Q: What does GGA-PBEsol give for Co at the fcc Cu Σ13 (431)[1̄11] symmetric tilt boundary (one solute atom per 0.98 nm²) (remark: the same calculation in r2SCAN missed its lab check)?
A: The E_seg at the most favorable segregation site, relative to a substitutional site in bulk Cu (negative if bound) is 0.14 eV.

Q: What does r²SCAN give for Sn segregant at the coincidence interface between Cu(111) and β-Si₃N₄(0001) (one solute atom per 0.50 nm², matched at 9:1 surface cells, rotated by 0°, Si3N4 strained by -0.3% and -0.3%) (remark: not checked against measurements; an idealized interface, with no sites tried inside the Si3N4)?
A: The E_seg at the most favorable segregation site, relative to a substitutional site in bulk Cu (negative if bound) is -0.43 eV.

Q: What does r²SCAN give for interfacial S in the Cu(111)/N-TiN(111) coincidence interface (N-terminated TiN) (most stable interstitial site, one solute atom per 0.66 nm², matched at 4:3 surface cells, rotated by 30°, TiN strained by -2.4% and -2.4%) (remark: not checked against measurements; an idealized interface, with no sites tried inside the TiN)?
A: The solute segregation energy, referenced to a substitutional site in bulk Cu (negative values favour segregation) is 1.58 eV.

Task: estimate the GGA-PBEsol result for palladium at the coincidence-lattice interface of copper (111) with the nitrogen-terminated (0001) face of WC-type TaN (one solute atom per 0.66 nm², matched at 4:3 surface cells, rotated by 30°, TaN strained by -0.6% and -0.6%) (remark: not checked against measurements; an idealized interface, with no sites tried inside the TaN).
Answer: E_seg at the most favorable segregation site, relative to a substitutional site in bulk Cu (negative if bound) -0.03 eV